Simulation summary

mono-F-terminated Si(100)-(2×1) (one F bonded to each dimer atom), etch step (*Si)2GeF2 → the surface without it + GeF2(g) (GeF2 leaving; once the site has reacted with 1 F2; Ge in place of the reacting Si atom), A = 1.18 nm² per surface cell
functional: r²SCAN+rVV10
remark: this method missed its lab check on barriers
reaction barrier: 2.02 eV
reverse barrier from the adsorbed products: 0.16 eV
effective activation energy Ea,eff (largest uphill climb from any state to a later one, desorption included): 2.43 eV

gas-phase dissociation PH2(SMe) → PH2 + SMe
functional: r²SCAN-D4//ωB97X-D3(BJ)
remark: not checked against measurements
0 K bond dissociation energy: 2.58 eV

gas-phase reaction AlH2Br → AlH2 + Br
functional: PBE0-D3(BJ)
Al-Br bond distance to the departing ligand in the reactant complex: 2.252 Å
sum of Wiberg-Mayer bond orders to the leaving ligand: 1.05
inverse compliance constant of the breaking bond: 211 N/m
net Bader charge on the leaving group in the reactant: -0.80 e
bond snapping energy (electronic, unrelaxed fragments): 445 kJ/mol

IGZO in P2/m, N interstitial defect, chemically ordered cations, lowest-energy relaxed structure in each charge state
functional: DD-r²SCAN
remark: the supercell may bias an open shell's anisotropy; not checked against measurements
lowest of the three principal elastic dipole components, charge +2, Fermi level pinned to the VBM (positive = lattice dilation): 7.1 eV
middle principal elastic dipole moment at charge +2, Fermi level at VBM (sign convention: positive expands the crystal): 19.2 eV
elastic dipole tensor, max. principal value (q = +2, EF at VBM, > 0 for expansion): 27.1 eV

a-In–Ga–Zn–O with cation ratio In:Ga:Zn = 2:3:1, O atom (neighbours Ga at 1.87 Å (which has 4 O), Ga at 1.96 Å (4 O), In at 2.18 Å (5 O); 2.03 Å from the defect) at an O vacancy holding one H (charge +1; as H on metal; the missing O was bonded to 1 In, 2 Ga and 1 Zn; nearest metals Ga at 2.0 Å, Ga at 2.2 Å, Zn at 2.2 Å, In at 2.6 Å and Ga at 2.9 Å)
functional: LAK ΔSCF on r²SCAN geometries
remark: not checked against measurements; a learned potential made the glass; includes a lasting rearrangement of the glass; without the cell's charged background, about 0.2 eV higher per unit of positive charge
O 1s core-level binding energy shift relative to the O average in the defect-free film: 0.69 eV

nickel monosilicide in Pnma, vacancy-assisted Ru migration, Ni-site species + V_Ni pair, cell setting b < a < c, chemical-potential range cut off by elemental precipitation or spontaneous vacancies, stability against other compounds not imposed
functional: optB86b-vdW on r²SCAN geometries
remark: the same calculation in r2SCAN missed its lab check; diffusion in real samples may be far faster
activation energy of diffusion with equilibrium vacancies, Ni-rich: 4.60 eV
activation energy of diffusion with equilibrium vacancies, Si-rich: 3.62 eV

isolated neutral Cu–Nb atom pair, pair energy minus the sum of the isolated-atom energies, lowest state found
functional: scalar-relativistic CCSD(T)
remark: not checked against measurements; less sure, as one determinant describes the pair poorly
pair potential V(r) at r = 1 Å: 115.6 eV
pair potential V(r) at r = 1.1 Å: 71.92 eV
pair potential V(r) at r = 1.2 Å: 44.78 eV
pair potential V(r) at r = 1.3 Å: 27.78 eV
pair potential V(r) at r = 1.4 Å: 17.12 eV

amorphous In-Zn oxide (In:Zn = 5:1), In atom (bonded to 5 O; to 6 O without the defect; 2.85 Å from the defect) at an O vacancy holding one H (charge +1; as H on metal; the missing O was bonded to 4 In and 1 Zn; nearest metals Zn at 1.9 Å, In at 2.4 Å, In at 2.6 Å, In at 2.8 Å and In at 2.8 Å)
functional: LAK on r²SCAN geometries
remark: such values missed their lab check, which had only other elements; a learned potential made the glass
nuclear quadrupole interaction constant C_Q(¹¹⁵In): 214 MHz

low quartz (silica), F on the O site paired with a F interstitial defect, charge -1, spin 1/2, about C1 symmetry, nucleus: O with 2 Si at 1.60 to 1.69 Å, 3.41 Å from the atom with the most spin
functional: r²SCAN on HSE06 geometries
remark: this charge is never the stable one; in a test radical the isotropic part was over 25% off the all-electron value
¹⁷O isotropic hyperfine coupling constant: -16.6 MHz
axial component of the ¹⁷O hyperfine tensor, (A∥ − A_iso)/2: -2.66 MHz

Σ15 (5-12)[11-2] symmetric tilt grain boundary in diamond-cubic C
functional: HSE06
remark: not checked against measurements; a lower structure may exist
work of separation: 6.40 J m-2

electron-induced loss of a singly charged chlorine cation from gas-phase RhCl₄ leaving neutral RhCl₃ and 2 free electrons
functional: B2GP-PLYP-D3(BJ)//ωB97X-D3(BJ)
remark: not checked against measurements; a ground state's spin is unsure
thermochemical threshold at 0 K: 14.93 eV

gaseous PbMe4⁺, doublet, cation of: tetramethyllead
functional: ωB97X-D3(BJ)
zero-point energy EZP: 3.856 eV

reaction Al(Me-amd)(CH3)* → Al(CH3)* + Me-amd* on Rh(111), Me-amd: N,N'-dimethylacetamidinate
functional: harmonic transition-state theory on rev-vdW-DF2
remark: this method missed its lab check on barriers
lg(k_fwd/s⁻¹) at 200 °C: 8.9
lg(k_fwd/s⁻¹) at 300 °C: 9.7
lg(k_fwd/s⁻¹) at 400 °C: 10.4
log10 of the backward rate constant in site⁻¹ s⁻¹ at 300 °C and unit coverages: 10.6

the gas-phase protolysis HfCl4 + H2O2 → Hf(OOH)Cl3 + HCl
functional: CCSD(T)//ωB97X-D3(BJ)
remark: the same calculation in ωB97M-V missed its lab check on activation energies; the saddle lies below the separated products; its basis overbinds saddles with such heavy atoms, so the barrier is probably too low
ΔH‡(298 K) relative to separated reactants on the singlet surface: -9.8 kJ/mol

isolated neutral Mg–Xe atom pair, positive sign corresponds to δ+ on Xe, lowest electronic state obtained
functional: scalar-relativistic r²SCAN
electric dipole moment at an internuclear distance of 0.2 Å: 4.61 D
electric dipole moment at an internuclear distance of 0.25 Å: 2.92 D
electric dipole moment at an internuclear distance of 0.3 Å: 0.17 D
electric dipole moment at an internuclear distance of 0.35 Å: -0.56 D
electric dipole moment at an internuclear distance of 0.4 Å: -2.34 D
electric dipole moment at an internuclear distance of 0.45 Å: -1.37 D

free-standing Hf₀.₅Zr₀.₅O₂ slab (parent phase: monoclinic P21/c, orientation: (001), cation layers: 6), alternating Hf/Zr layers, coverage of 4 H₂O per 27 Å² surface cell on each side
functional: LDA on r²SCAN+rVV10 geometries
remark: the same calculation in r2SCAN+rVV10 missed its lab check
surface energy per unit area (mean of both faces, relative to the crystal and free H2O at 0 K): -1.70 J m-2
mean H₂O uptake energy per molecule, relative to the adsorbate-free film (negative if downhill): -1.497 eV

amorphous GaZnO_x (Ga/Zn = 2/1), Ga atom (neighbours O at 1.91, 1.92, 2.11 and 2.17 Å; H at 1.54 Å; nearest metal Ga at 2.83 Å; 1.54 Å from the defect) at an O vacancy holding one H (charge -1; as H on metal; the missing O was bonded to 3 Ga; nearest metals Ga at 1.4 Å, Ga at 1.6 Å, Ga at 2.2 Å, Ga at 3.4 Å and Zn at 3.4 Å)
functional: HSE06 on r²SCAN geometries
remark: such values missed their lab check; a learned potential made the glass; metals trap two of the electrons, and in HSE06 such forms are almost never as stable as charge +1; the sign means little, as η is near 1
⁷¹Ga quadrupole coupling C_Q (eQV_zz/h): -40.4 MHz
ηQ: 1

monoclinic hafnia in P2₁/c, C on the O site paired with N on the O site, lowest formation energy configuration for each q
functional: DD-r²SCAN
remark: not checked against measurements
trap level Et − Ev (+3/+2): 3.24 eV
∂(ε(+3/+2) − E_VBM)/∂P: -11 meV/GPa
d(EC − ET)/dp, +3/+2 level: 19 meV/GPa

amorphous In-Ga-Zn oxide (In:Ga:Zn = 1:3:6), O atom (bonded to 1 Ga and 2 Zn at 1.80 to 1.96 Å), defect-free, quenched sample 1
functional: r²SCAN with semicore states
remark: such values missed their lab check; a learned potential made the glass
¹⁷O quadrupole coupling C_Q (eQV_zz/h): 4.49 MHz

slab model of the orthorhombic Pca21 ZrO₂ (010) surface (free-standing, 8 cation layers), polarization along c, H₂O adsorbed on both sides, 2 per side per 27 Å² surface cell
functional: r²SCAN+rVV10
remark: the same calculation in HSE06 missed its lab check; sensitive to the arrangement of H; the k-mesh can miss a band edge
E_vac − E_VBM(bulk) averaged over both surfaces: 7.19 eV

the reaction Ti(NH2)Cl2* + H* → Ti(NH2)Cl* + HCl* on N/Ti-terminated TiN(100)
functional: harmonic transition-state theory on r²SCAN+rVV10//rev-vdW-DF2
remark: the same calculation in rev-vdW-DF2 missed its lab check on barriers; only an estimate, as no saddle converged; a reactant or product has no intact minimum
log10 of the forward reaction rate per site in s⁻¹ at unit coverages and 200 °C: -10.9
log10 of the forward reaction rate per site in s⁻¹ at unit coverages and 300 °C: -6.6
log10 of the forward reaction rate per site in s⁻¹ at unit coverages and 400 °C: -3.5

h-boron nitride in P6₃/mmc, Cr interstitial defect
functional: r²SCAN+rVV10
nearest-neighbour Cr–N distance, charge state +2: 2.19 Å
nearest-neighbour Cr–N distance, charge state +1: 2.18 Å
nearest-neighbour Cr–N distance, charge state 0: 2.21 Å
nearest-neighbour Cr–B distance, charge state -1: 2.14 Å

bare C54-TiSi2(001), surface Ti atom (bonded to H and 8 Si, and to C of the adsorbate; level with the adsorbate-free surface's top heavy atom; one of 2 alike) beside intact adsorbed GaEt3, coverage 0.64 per nm²
functional: PBEsol ΔSCF on r²SCAN+rVV10 geometries
remark: its lab check passed, but had no case like this; the thin slab distorts; the surface is metastable, as it has a lower form; its calibration, in a metal, may not carry over; at best metastable, as a reacted form is lower
Ti 2p3/2 BE (vs. EF, one-point calibration to experiment): 453.81 eV

N₂ adsorbed on the clean Ir(111) surface, molecularly adsorbed at 0.98 per nm²
functional: r²SCAN+rVV10
length of the shortest adsorbate-to-surface N-Ir bond: 1.92 Å
largest change in N–N bond distance upon adsorption: 0.017 Å

GaAs in F-43m, ordered alloy with Sb on 1 of 4 As sites, neutral Ga4As3Sb cell of symmetry P-43m, in tension along [111], other stresses relaxed
functional: r²SCAN
remark: not checked against measurements; earlier instabilities weren't tested
ideal tensile strength σ_ideal at the first Cauchy stress maximum: 11.7 GPa
nominal tensile strain at the stress maximum: 15 %
solute-induced relative change in the host's ideal strength in tension: -10.9 %

Lu(OH) → Lu + OH (gas phase)
functional: ωB97M-V//ωB97X-D3(BJ)
remark: not checked against measurements; an atom's spin-orbit lowering may be too small
0 K bond dissociation energy: 6.00 eV

insertion reaction SiH(CH₃)₃ + SiHCl → CH₃Si(CH₃)₂SiH₂Cl in the gas phase
functional: transition-state theory with Eckart tunneling on r²SCAN-D4//ωB97X-D3(BJ)
remark: the same calculation in ωB97M-V missed its lab check on rates; overstated, as the saddle lies below the reactants; may be far slower at low pressure
log₁₀ of the second-order rate constant (cm³ molecule⁻¹ s⁻¹) in the infinite-pressure limit at 100 °C: -9.5
log₁₀ of the second-order rate constant (cm³ molecule⁻¹ s⁻¹) in the infinite-pressure limit at 200 °C: -10.1
log₁₀ of the second-order rate constant (cm³ molecule⁻¹ s⁻¹) in the infinite-pressure limit at 300 °C: -10.7
log₁₀ of the second-order rate constant (cm³ molecule⁻¹ s⁻¹) in the infinite-pressure limit at 400 °C: -11.2

polar orthorhombic (Pca21) Hf0.5Zr0.5O2 with Ba on 3.12% of the cation sites and compensating vacancies on 1.56% of the O sites, (111) film at -2% biaxial strain, one quasi-random Zr16Hf15BaO63 cell, single domain, axis 1 the long one and 3 along the polarization as counted from fluorite
functional: r²SCAN
remark: not checked against measurements
d33,f (clamped film, out-of-plane): -4.21 pm/V

the reaction Mo((CH3)3CN)(NH3)* → Mo((CH3)3CN)* + NH3* on Mo/N-terminated β-Mo2N(001)
functional: harmonic transition-state theory on RPBE//rev-vdW-DF2
remark: the program warned about an electronic state
log10 of the backward rate constant in site⁻¹ s⁻¹ at 300 °C and unit coverages: 6.0

isolated neutral B–Cl atom pair, pair energy minus the sum of the isolated-atom energies, lowest state found
functional: scalar-relativistic ωB97M-V
remark: not checked against measurements
pair potential V(r) at r = 0.07 Å: 10971.8 eV
pair potential V(r) at r = 0.1 Å: 6510.7 eV
pair potential V(r) at r = 0.125 Å: 4585.8 eV
pair potential V(r) at r = 0.15 Å: 3403.0 eV
pair potential V(r) at r = 0.2 Å: 2076.6 eV
pair potential V(r) at r = 0.25 Å: 1361.6 eV

aluminum nitride in P6₃mc, N PKA, wurtzite-type, 192-atom supercell at 0 K, one trajectory with recoil energy 39.1 eV, recoil atom 4-fold coordinated by Al, moving toward one bonding partner ~3° off their bond axis, 3° from head-on with a bonding partner, polar angle 71° from c, Al atom 1.9 Å along the launch line and 0.1 Å off it
functional: PBEsol on r²SCAN geometries
remark: not checked against measurements
stored energy of the relaxed damage: 11.11 eV

bare (0001) face of ruthenium, reaction Ru(tmm)(CO)3 → Ru(tmm)(CO)2* + CO* (Ru(tmm)(CO)3 = tricarbonyl(trimethylenemethane)ruthenium) at a full inhibitor layer of pentanenitrile (bound by BuCN → C5H8N* + ½ H2; 2.5 per nm²), less one molecule per cell,, surface cell area 1.57 nm², p = 10 Pa
functional: transition-state theory on r²SCAN+rVV10
remark: not checked against measurements; a higher saddle may lie on the way; an unconfirmed saddle; the inhibitors move aside, over an unknown barrier; the product can fall back, so it assumes a further step that takes 1 s; with estimated vibrations
log10 of the net rate per site in s⁻¹ at 150 °C, for this reaction in the absence of competing ones: 0.3
log10 of the net rate per site in s⁻¹ at 250 °C, for this reaction in the absence of competing ones: 0.2
log10 of the net rate per site in s⁻¹ at 350 °C, for this reaction in the absence of competing ones: 0.2